Calculations on K substituting for Ba in Ba2Au4AgZn3 (space group C222) (1 in 6) with r²SCAN yield a density of states within about 0.4 eV of the Fermi level of 0.377 states/eV per atom. Calculations on the Mg2NiO3 (11-20) surface (space group P-3m1) (8.9 Å thick) with PBEsol+U yield an electron affinity of 2.98 eV. With optB88-vdW, we obtain for the Y7Pd2Se2 (010) surface (space group Imm2) (22.7 Å thick) a theoretical band gap of 0.00 eV. With vdW-DF-cx, we obtain for RbSbS2 (space group P-1) a theoretical band gap of 1.92 eV. With r²SCAN, we obtain for a thin (111)-oriented layer of Cs2ThI6 (thickness ≈ 14 Å, indices referred to the ordered cell) an ionization potential of 6.13 eV. With GGA-PBEsol, we obtain for lead at the indium position in In2MnTeO8 (space group Cmmm) (1 in every 4 substituted) a net spin moment of the cell of 5.074 μB and a largest spin moment on one atom of 2.271 μB. Calculations on ordered CdS0.5Te0.5 (space group Pmc2_1) with r2SCAN+D3(BJ) yield a volume of 29.5 Å³ per atom. With MACE-MPA-0 (machine-learned potential), we obtain for TaTiW4Re8 (space group Amm2) a bulk modulus of 337 GPa. Calculations on MgScTi4Ni6 (space group I4/mmm) with GGA-PBEsol yield a density of states within about 0.4 eV of the Fermi level of 1.033 states/eV per atom and an energy of mixing from ScTi2Ni3 and MgTi2Ni3 in the P4/mmm structure of -3.646 meV/atom. Calculations on WPdNi4 (space group F-43m) with HSE12 yield a density of states within about 0.4 eV of the Fermi level of 0.474 states/eV per atom. With r²SCAN, we obtain for the FeRh4Si2 (10-11) surface (space group R-3m) (3.5 Å thick) a net moment of 0.71 μB per atom. With HSEsol, we obtain for the Nb4Au (100) surface (space group C2/m) (6.7 Å thick) a work function of 3.46 eV.